First-principles data

diamond cubic Si, carbon-oxygen pair (Cᵢ–Oᵢ), charge 0, Cs symmetry, local vibrational mode: the 2nd highest of 5 by r2SCAN -> ω_harm 872 cm-1, vibrational wavenumber in the harmonic approximation using a cell with 64 sites and a single k point 863 cm-1, harmonic frequency with ¹³C substituted for ¹²C at the defect C atom 848 cm-1